Computed values

* GaAl₃P₄ [P4̄3m, no. 215], palladium at an interstitial site (Pdᵢ), ordered compound, μi set to the pure elements: r2SCAN with HSE06 band edges (remark: a lower state may be missing; not checked against measurements) formation energy with Fermi level in mid gap 0.87 eV, most stable charge with Fermi level in mid gap 0.00 e